Computed values

Q: What does DFT-PBE give for TaSbO$_5$ (space group I4mm, no. 107) (remark: doubtful)?
A: The hole mass (harmonic mean over directions) is 1.544 m_e.

Task: estimate the optB88-vdW result for SnSSe (space group P2/m).
Answer: energy of formation -0.36 eV per atom

Q: What does PW91 give for AgInO (space group Cmme, no. 67)?
A: The highest zone-centre vibration of the computed cell is 415.2 cm⁻¹.

Q: What does DFT (LDA) give for ordered Ge$_{0.5}$Si$_{4.5}$C (space group Pm, no. 6)?
A: The density of states within about 0.4 eV of the Fermi level is 0.099 states/eV per atom.